Simulation summary

gaseous [B(OSiMe3)3]2 by PBE0-D3(BJ) -> distance from the central B to the ligand O atom 1.363 Å, intrinsic atomic orbital (IAO) charge of the central B atom 0.66 e, QTAIM charge on the central B 2.40 e, central atom–central atom distance 4.679 Å
gaseous B(OMe)2⁺, singlet, cation of: dimethoxoboron by ωB97X-D3(BJ) -> center–ligand internuclear distance R(B–O) 1.250 Å, O–B–O angle 180 degrees
first transition state in the aqueous cleavage of the B-O bond of B(OH)2-OH by H2O2 (keeping its O-O bond), 3 further explicit waters, etchant at 1 mol/L, associative path; at this point: B-O forms and H transfer by B3LYP-D4/C-PCM -> B-O bond distance (bond to the leaving group) 1.442 Å, imaginary frequency magnitude 351 1/cm, length of the partially formed B-O bond 1.649 Å, angle between the incoming and leaving groups at the reaction center 107 degrees
product complex of the gas-phase ligand exchange Ir(acac)(cod) + BH3 → IrH(cod) + BH2OC(CH3)(CHC(CH3)(O)), singlet; acac: acetylacetonate, cod: 1,5-cyclooctadiene by ωB97X-D3(BJ) -> B–O distance (bond formed in the reaction) 1.42 Å, Mayer bond order of the B–O bond formed in the reaction 1.98
second transition state in the aqueous cleavage of the B-O bond of B(OH)2-OSi(OH)3 (a cluster model of borosilicate glass) by acetic acid, 3 further explicit waters, etchant at 1 mol/L, associative path; at this point: H transfer by B3LYP-D4/C-PCM -> B-O bond distance (bond to the leaving group) 1.561 Å, imaginary frequency magnitude 320 1/cm
the second intermediate in the aqueous cleavage of the B-O bond of B(OH)2-OPO(OH)2 (a cluster model of borophosphosilicate glass) by OH⁻, 3 further explicit waters, etchant at 1 mol/L, associative path; at this point: adduct by B3LYP-D4/C-PCM -> B-O bond distance (bond to the leaving group) 1.538 Å
Cu (space group Fm-3m, no. 225), interstitial-interstitial B–O complex, 108-atom host supercell by r²SCAN -> d(B–O) in the lowest-energy structure found 1.35 Å
gaseous B(OH)3, name: trihydroxyborane by ωB97X-D3(BJ) -> center–ligand internuclear distance R(B–O) 1.372 Å, O–B–O angle 120 degrees
first transition state in the aqueous cleavage of the B-O bond of B(OH)2-OSi(OH)3 (a cluster model of borosilicate glass) by NH2O⁻, 3 further explicit waters, etchant at 1 mol/L, associative path; at this point: B-O forms by B3LYP-D4/C-PCM -> B-O bond distance (bond to the leaving group) 1.390 Å, imaginary frequency magnitude 157 1/cm, length of the partially formed B-O bond 2.171 Å, angle between the incoming and leaving groups at the reaction center 100 degrees
first transition state in the aqueous cleavage of the B-O bond of BF2-OSi(OH)3 (a cluster model of borosilicate glass) by acid hydrolysis with H3O⁺, 3 further explicit waters, etchant at 1 mol/L, associative path; at this point: B-O forms and H transfer by B3LYP-D4/C-PCM -> B-O bond distance (bond to the leaving group) 1.339 Å, imaginary frequency magnitude 401 1/cm
intermediate in the aqueous cleavage of the B-O bond of B(OH)2-OSi(OH)3 (a cluster model of borosilicate glass) by OH⁻ with N(CH3)4⁺, 3 further explicit waters, etchant at 1 mol/L, its parts already together, associative path; at this point: adduct by B3LYP-D4/C-PCM -> B-O bond distance (bond to the leaving group) 1.466 Å
second transition state in the aqueous cleavage of the B-O bond of B(OH)F-OSi(OH)3 (a cluster model of borosilicate glass) by water, 3 further explicit waters, in pure water, associative path; at this point: H transfer by B3LYP-D4/C-PCM -> B-O bond distance (bond to the leaving group) 1.440 Å, imaginary frequency magnitude 584 1/cm